First-principles data

compound & symmetry & functional & result \\
\hline
Tl3CoBr6 & #36 & r2SCAN+U+rVV10 & Tl 6s orbital occupancy per atom 1.8; centre of gravity of the occupied Tl 6s states with respect to the Fermi energy -3.62 eV; Tl 6p orbital occupancy per atom 0.9; Co 3d orbital occupancy per atom 7.3; centre of gravity of the occupied Co 3d states with respect to the Fermi energy -3.73 eV; Br 4p orbital occupancy per atom 5.4 \\
USn2Cl8 & #12 & r2SCAN+rVV10 & Cl 3p orbital occupancy per atom 5.3; DOS-weighted average of E − E_VBM over occupied Cl 3p states -3.20 eV \\